DFT results

PBEsol predicts that substitutional Ta on the Al site (Ta_Al) in corundum (alumina) (charge state +2) has a smallest eigenvalue of the on-site force-constant matrix of Ta of 33.4 eV/Å², an intermediate principal value of the onsite force-constant tensor Φii of the tantalum atom of 40.1 eV/Å² and a Ta self-force constant along the stiffest principal axis of 40.1 eV/Å².
scalar-relativistic r2SCAN gives an isolated pair of neutral Kr and Cd atoms (lowest electronic state found, the interaction energy over the bare nuclei's repulsion) (remark: not checked against measurements) a Coulomb screening factor for atoms 0.7 Å apart of 0.0243, a Coulomb screening factor for atoms 0.8 Å apart of 0.0171, a Coulomb screening factor for atoms 0.9 Å apart of 0.0118, a Coulomb screening factor for atoms 1 Å apart of 0.00820, a Coulomb screening factor for atoms 1.1 Å apart of 0.00581 and a Coulomb screening factor for atoms 1.2 Å apart of 0.00420.
HSE06 + transition-state theory with a kT/h prefactor gives an N dangling bond (backed by two Si) near the interface of Si₃N₄ on the polar faces of GaN (2.7 Å into the amorphous Si3N4 from interface 1, the Ga face, (0001), of GaN against Si3N4, total charge 0, reaction: N• + H2 → N-H + H) (remark: one path at one site in one model; the bonds that change differ from those named; the released atom ends up bonded, not free; not checked against measurements) a common logarithm of the forward rate coefficient in s⁻¹, with zero-point correction, at 125 °C of 8.7, a common logarithm of the forward rate coefficient in s⁻¹, with zero-point correction, at 400 °C of 10.6, a zero-point-corrected log10 of the reverse reaction rate in s⁻¹ at 125 °C of -10.5 and a zero-point-corrected log10 of the reverse reaction rate in s⁻¹ at 400 °C of -0.7.
PBEsol ΔSCF on r2SCAN geometries predicts that substitutional Ta on the Sn site (Ta_Sn) in rutile tin dioxide (charge +1, atom: Sn with 6 O at 2.04 to 2.12 Å, 3.2 Å from the defect) (remark: such values missed their lab check, which had only other elements) has a Sn 3d core-level shift (CLS) referenced to the ideal bulk crystal of 0.49 eV.
DD-PBE0 on HSE06 geometries predicts that the H–La complex (Hᵢ–La_Hf) in monoclinic hafnium oxide (space group P2₁/c) (charge -1, spin 1/2, about C1 symmetry, nucleus: H with 1 O at 0.98 Å, 1 Hf at 2.37 Å and 1 La at 2.83 Å, part of the defect, 2.37 Å from the atom with the most spin) (remark: this charge is never the stable one) has a ¹H Fermi contact coupling of 6.64 MHz, a ¹H anisotropic hyperfine constant b (A∥ = a + 2b) of 2.19 MHz and an atomic spin population (Voronoi partitioning) of 0.012 electrons.
r2SCAN predicts that a C interstitial (Cᵢ) in monoclinic zirconia (charge +2, C1 symmetry, local vibrational mode: the highest of 3) has a kinetic energy distribution (KED) fraction for the C atom in the defect of 0.63, a fraction of the mode's kinetic energy on one O atom 1.31 Å from the defect C atom of 0.27 and a fraction of the mode's kinetic energy on one O atom 1.32 Å from the defect C atom of 0.09.
PBEsol (partly with r2SCAN force constants) + T-matrix gives La on Si's site in 4H-SiC (space group P63mc) (4H polytype, quasi-cubic (k) Si site, charge -1) (remark: not checked against measurements; the defect's scattering is probably a little low; a weak resonance can come from the cell's size; from a small supercell, whose images affect the defect strongly) a resonance frequency for phonon scattering of 2.7 THz.
optB88-vdW//rev-vdW-DF2 gives SiCl₃CH₃* → SiCl₂CH₃* + Cl* on W(110) (remark: not checked against measurements) a ΔE_rxn (species adsorbed separately) of -2.30 eV.